Task: estimate the PET-OMat-S (machine-learned potential) result for Mg₃HgSe₂Te₂ in P3m1, No. 156.
Answer: volume 31.2 Å³ per atom